Within r2SCAN meta-GGA, the (001) surface of Ga<sub>6</sub>Au<sub>4</sub>K in I4/mmm is found to have a WF of 2.07 eV.